Calculated properties

trimolybdenum silicide (Mo₃Si) (space group Pm3̄n), diffusion of interstitial bromine | r2SCAN+rVV10 on rescaled r2SCAN geometries (remark: not checked against measurements; the small cell strains the interstitial, raising its energy; the small cell strains the saddle, raising its energy) | 3D migration energy barrier Em without zero-point correction 0.13 eV | 3D diffusion barrier with r2SCAN zero-point correction 0.12 eV
gaseous InH2Cl, name: chlorodihydridoindium | binary-encounter-Bethe (BEB) theory on Hartree-Fock orbitals with an ωB97M-V threshold (remark: this method missed its lab check) | peak value of the total electron ionisation cross-section Q_ion 8.01 Å²
atomic S on the stepped Rh(211) surface, 1.4 S atoms/nm², most stable site | rev-vdW-DF2 | max. host atom displacement 0.06 Å | host strain energy E_strain 0.05 eV
clean Si(001)-(2×1) surface, band of the wag of GeH2 bonded to Ge (one mode per cell) at the reacting site after the step Ge2H6(g) → Ge2H5* + H* (at neighbouring atoms of two dimers in one row (bare Si and bare Ge)), 2.4 nm² cell | DFT (PBEsol) (remark: the product may have lower forms) | ν̃_harm 471 cm^-1
N on O's site with added H near the interface of amorphous Al2O3 on amorphous InGa3Zn2O8, 2.5 Å into the amorphous InGa3Zn2O8 from interface 1 | r2SCAN meta-GGA (remark: one site in one model; the passivant doesn't stay bonded at the defect; this method missed its lab check) | relaxed O-H bond length, charge +6 0.983 Å | harmonic ν(O-H) at charge state +6 3310 cm^-1 | O-H stretching-mode wavenumber including anharmonicity, charge state +6 3006 cm^-1 | harmonic vibrational frequency of the O-D stretch, charge +6 2409 cm^-1 | O-D stretch frequency including anharmonicity, defect charge +6 2249 cm^-1
tetragonal rutile tin dioxide, iron at the tin position (Fe_{Sn}), net spin 3 μB at charge +1 and 4 μB at charge 0 | r2SCAN meta-GGA (remark: a lower electronic state was found; such barriers missed their lab check, and real ones can be far lower) | ΔEb for e⁻ capture (Marcus), initial charge state +1 0.08 eV | ΔEb for hole capture, q = 0 (classical, from potential energy curves along the configuration coordinate) 0.03 eV | Marcus barrier height for hole trapping at the defect with charge 0 0.03 eV
amorphous Ga-Zn mixed oxide with a molar Ga-to-Zn ratio of 5:1, Ga atom (bonded to 4 O; 2.53 Å from the defect) at interstitial H (charge +1; as a hydroxyl; nearest metals Ga at 2.5 Å, Ga at 2.6 Å, Ga at 3.1 Å, Ga at 3.4 Å and Ga at 3.5 Å) | HSE06 on r2SCAN geometries (remark: such values missed their lab check; a learned potential made the glass) | ⁷¹Ga quadrupole coupling constant (C_Q) -19.7 MHz
m-hafnium oxide, defect pair of carbon at the oxygen position and tin at the hafnium position (C_{O}–Sn_{Hf}), on the O site with 3 Hf neighbours at a mean 2.08 Å, net spin 1 μB at charge +1 and 2 μB at charge 0 | HSE06 hybrid DFT (remark: one charge is never the lowest (negative U); the spin is unsure) | donor level (+1/0) above Ev 3.13 eV | donor ionization energy (+1/0) 2.59 eV
aqueous conversion of [Cu(HO2)(H2O2)(O2)(H2O)] (square planar, triplet, ligand bound by 2 O and 1 OH, protonated at O ×2 and coordinated O) to [Cu(HO2)(H2O2)(O2)(H2O)] (square pyramidal, singlet, ligand bound by 3 O and 1 OH, protonated at O ×2 and coordinated O), ligand, in any protonation state: peroxide | ωB97M-V/SMD//B3LYP-D4 with no outer waters (remark: not checked against measurements; a ligand is largely a radical, so the oxidation state is only formal) | standard Gibbs free energy change at 25 °C 41.2 kJ mol⁻¹
gallium arsenide (GaAs) (space group F4̄3m), Zn_Ga at the As core of the perfect 60° dislocation, Burgers vector 1/2⟨110⟩, line along ⟨110⟩, glide plane (111), core structure: glide set, with a 5/7 ring and a single period, one defect per 16.0 Å of line | HSE06 on r2SCAN geometries (remark: not checked against measurements; includes the potential of a charged line, which depends on the cell) | +1/-1 charge-state transition energy at the dislocation core, referenced to the bulk valence band edge 0.60 eV
splitting of surface-bound Si₃H₈ into adsorbed SiH₃SiHSiH₃ and one hydrogen adatom on the silicon-terminated (111) face of NiSi₂ precovered with 15.6 nickel atoms per square nanometer, 1.15 nm² cell | harmonic transition-state theory on RPBE//rev-vdW-DF2 (remark: the barrier may be far too high, as the path may not begin at the reactant's lowest pose) | log10 of the reaction probability per gas-surface collision at 300 °C 0.0
gas-phase dissociative ionization e⁻ + Cr(CO)5(SMe2) → Cr(CO)5 + Me2S⁺ + 2 e⁻ | ωB97M-V//ωB97X-D3(BJ) (remark: not checked against measurements) | thermochemical threshold Eth(0 K) 9.89 eV
bare Ag(111) substrate, ordered monolayer of the carboxylic acid C3H6O2 (R-COOH → RCOO* + ½ H2, R = ethyl) | rev-vdW-DF2 (remark: not checked against measurements; a small difference, which magnifies errors) | incremental reaction energy per added molecule (3.97 → 4.63 nm⁻², negative if exothermic) -0.3 eV | incremental reaction energy per added molecule (4.63 → 5.56 nm⁻², negative if exothermic) -0.5 eV
gallium nitride (GaN), defect pair of fluorine at the nitrogen position and scandium at the gallium position (F_{N}–Sc_{Ga}), net spin 1 μB at charge +1 and 0 μB at charge 0 | r2SCAN + one-dimensional multiphonon theory with HSE06 coupling (remark: one charge is never the lowest (negative U); it has rearranged away from the named sites; near or past the s-wave limit, so it only shows fast capture; such values missed their lab check badly, and real capture can be far faster) | direct NMP electron capture cross section, 300 K, charge state +1 2.3e-13 cm²
amorphous In-Ga-Zn-O (In:Ga:Zn = 2:1:3), O atom (bonded to 3 In and 1 Ga at 1.88 to 2.29 Å), defect-free, quenched sample 5 | LAK on r2SCAN geometries (remark: such values missed their lab check; a learned potential made the glass; the sign means little, as η is near 1) | ¹⁷O C_Q -3.31 MHz
β-Si3N4(0001) with 6.0 NH2 and 6.0 NH per nm², band of the bend of NH bonded to two Si (2 modes per cell) at the reacting site before the step N-H* + SiHCl3 → N-SiHCl2* + HCl, 1.5 nm² cell | DFT (PBEsol) (remark: such values missed their lab check in r2SCAN+rVV10) | intensity-weighted centroid of the harmonic frequencies 1183 cm^-1
amorphous In-Ga-Zn-O (In:Ga:Zn = 1:4:1), Ga atom (bonded to 4 O; 3.33 Å from the defect) at an O vacancy holding one H (charge +1; as H on metal; the missing O was bonded to 2 Ga and 1 Zn; nearest metals Zn at 1.6 Å, Ga at 1.7 Å, Ga at 3.1 Å, Ga at 3.1 Å and Ga at 3.3 Å) | r2SCAN meta-GGA (remark: not checked against measurements; a learned potential made the glass; without the cell's charged background, about 0.2 eV higher per unit of positive charge; with the core hole its sign may differ) | Ga 1s binding energy shift without final-state effects, relative to the Ga average in the defect-free film -0.37 eV | initial-state chemical shift of the Ga 1s XPS binding energy from the same atom's defect-free value -0.17 eV
the gas-phase oxidative addition IrCl(CO)2 + CH4 → IrH(CH3)Cl(CO)2 | transition-state theory with Eckart tunneling on r2SCAN-D4//ωB97X-D3(BJ) (remark: the same calculation in ωB97M-V missed its lab check on rates; may be far slower at low pressure) | log₁₀ of the second-order rate constant (cm³ molecule⁻¹ s⁻¹) in the infinite-pressure limit at 100 °C -18.0 | log₁₀ of the second-order rate constant (cm³ molecule⁻¹ s⁻¹) in the infinite-pressure limit at 200 °C -16.9 | log₁₀ of the second-order rate constant (cm³ molecule⁻¹ s⁻¹) in the infinite-pressure limit at 300 °C -16.1 | log₁₀ of the second-order rate constant (cm³ molecule⁻¹ s⁻¹) in the infinite-pressure limit at 400 °C -15.5
the aqueous cleavage of the Si-Cl bond of Si(SiH3)3-Cl (a cluster model of silicon after a halogen's etch) by water, 2 further explicit waters, in pure water, associative path | LC-ωPBE-D3(BJ)/SMD//B3LYP-D4 (remark: this method missed its lab check; the change with temperature is unreliable) | log10(k_Eyring/s⁻¹) per bond at 80 °C in pure water 6.5 | log10(k_Eyring/s⁻¹) per bond at 160 °C in pure water 6.1
aqueous reaction of water with the InAs model cluster In(OH)₂(H₂O)-AsH₂ that breaks the In–As bond, 3 further explicit waters, in pure water, hydrolysis | ωB97M-V/C-PCM//B3LYP-D4 (remark: this method missed its lab check; includes the metal's uptake of water; the metal may hold too few waters) | Gibbs energy change ΔG for forming the prereaction complex from the separated reactants at 25 °C -23.4 kJ mol⁻¹ | relative free energy of TS2 at 25 °C (In-As cleavage, separated reactants taken as zero) 37.4 kJ mol⁻¹ | Gibbs free energy change from the separated reactants to the product complex at 25 °C 39.2 kJ mol⁻¹
zinc-blende-type GaN alloyed with Sr and Ti at cation fractions of 16.7% and 16.7%, respectively, stress-free, one quasi-random Ga32Sr8Ti8N48 cell | r2SCAN meta-GGA (remark: not checked against measurements) | lattice parameter a 4.683 Å
amorphous In-Ga mixed oxide with a molar In-to-Ga ratio of 1:1, In atom (with a share of the trapped electrons; neighbours O at 2.14, 2.22, 2.23, 2.25 and 2.42 Å; nearest metal Ga at 2.64 Å; 2.36 Å from the defect) at an O vacancy holding one H (charge -1; as H on metal; the missing O was bonded to 3 In and 1 Ga; nearest metals Ga at 1.5 Å, In at 2.4 Å, In at 2.4 Å, In at 2.5 Å and Ga at 3.6 Å) | r2SCAN meta-GGA (remark: a learned potential made the glass; it may ionize in a larger cell; metals trap two of the electrons, and in HSE06 such forms are almost never as stable as charge +1) | gain ΔNs in sphere-integrated s-state occupation, referenced to the same atom in the defect-free system 0.12
Si0.5Ge0.5(100)-(2×1), with one H on each dimer atom, etch step (*Ge)(*Si)(*SiH)GeF + HF(g) → (*Ge)(*Si)GeF2 + *SiH2 (HF breaking the Ge-Si dimer bond), at the Ge that starts bonded to F at 1.77, Si at 2.40, Si at 2.46 and Ge at 2.44 Å, whose 2.46 Å bond breaks, 1.22 nm² cell | r2SCAN+rVV10 (remark: one random arrangement of the alloy) | Ge-F distance at the transition state (a bond that the reaction forms) 2.17 Å | Si-H distance at the transition state (a bond that the reaction forms) 2.07 Å | fluorine–hydrogen separation in the transition state for the bond that breaks 1.01 Å | germanium–silicon separation in the transition state for the bond that breaks 3.16 Å | lower limit of the transition-state imaginary vibrational frequency 229 cm^-1
*HCN → *CN + *H on NiAl(100) (Al-terminated) | RPBE//rev-vdW-DF2 | intrinsic activation energy of the surface step, from the adsorbed reactant 1.18 eV | TS energy vs. gas-phase reactant -0.54 eV
the reaction WCl5* + Si* → WCl4* + SiCl* on Si-terminated tetragonal WSi2(112) precovered with 14.5 Si per nm², 1.24 nm² cell | harmonic transition-state theory on optB88-vdW//rev-vdW-DF2 (remark: the same calculation in rev-vdW-DF2 missed its lab check on clean surfaces' barriers; the barrier may be too high, as the path starts above the reactants' lowest state; the surface itself rearranges; the search may have missed a lower arrangement of the layer; the path may rise further; only an estimate, as no saddle converged; further bonds break past the saddle) | log10 of the forward rate constant in s⁻¹ at 200 °C, per site at unit coverages -4.7 | log10 of the forward rate constant in s⁻¹ at 300 °C, per site at unit coverages -1.7 | log10 of the forward rate constant in s⁻¹ at 400 °C, per site at unit coverages 0.4
bare (112̄0) face of 4H-SiC, etch step COF2(g) → CO (on 1 C) + 2 F (each on 1 Si) (COF2 breaking its C-F bond), 1.07 nm² cell | r2SCAN+rVV10 | ZPE correction to E_ads before reaction 0.01 eV | ZPVE correction to ΔE_rxn (product relative to separated reactants) 0.00 eV
HfN (space group Fm-3m), La migration by the vacancy mechanism, on Hf's site, paired with a vacancy of Hf | RPBE on r2SCAN geometries (remark: not checked against measurements) | Eb(solute–vacancy), with Eb > 0 for attraction 0.03 eV
rutile germanium dioxide, defect pair of arsenic at the germanium position and an oxygen monovacancy (As_{Ge}–V_{O}), charge 0, spin 1/2, about Cs symmetry, nucleus: O with 2 Ge at 1.83 to 1.92 Å and 1 As at 1.97 Å, 1.92 Å from the atom with the most spin | PBEsol on HSE06 geometries (remark: this charge is never the stable one) | isotropic hyperfine interaction with the oxygen-17 nucleus -17.5 MHz | anisotropic ¹⁷O hyperfine coupling constant b (A∥ = a + 2b) -14.4 MHz | ¹⁷O nuclear quadrupole coupling e²Qq/h 7.14 MHz | Voronoi spin population of the atom 0.086 electrons
single Ca atom on suspended h-BN monolayer containing one Stone-Wales (5-7-7-5) defect, where it lands from above, in a periodic sheet of 72 atoms | r2SCAN+rVV10 (remark: the atom heals the defect) | E_HOMO − E_vac (atom side) -3.30 eV | lowest unoccupied level relative to vacuum on the atom side -2.45 eV
Zn4SeS3 (space group P-43m), Ga on Zn's site, an ordered alloy, with the pure elements as reservoirs | rev-vdW-DF2 with HSE06 band edges (remark: not checked against measurements) | formation energy with the Fermi level at midgap 0.40 eV | most stable charge state with the Fermi level at midgap 1 e
Mg-doped Σ19(331)[11̄0] symmetric tilt GB of fcc Al, one solute atom per 0.87 nm² | RPBE (remark: only its sign in r2SCAN was checked against measurements) | Rice-Wang change in work of separation per solute atom, solute at its most stable site on either fracture surface (negative if embrittling) -0.20 eV
amorphous In-Ga-Zn-O (In:Ga:Zn = 2:3:1), O atom (bonded to 2 In, 1 Ga and 1 Zn; 3.43 Å from the defect) at an O vacancy holding two H (charge +2; as one H on metal and a hydroxyl; the missing O was bonded to 2 In and 1 Ga; nearest metals Ga at 1.8 Å, In at 2.1 Å, In at 2.5 Å, Ga at 2.9 Å and Zn at 3.1 Å) | r2SCAN meta-GGA (remark: such values missed their lab check; a learned potential made the glass) | ¹⁷O C_Q 2.16 MHz | η (EFG) 0.38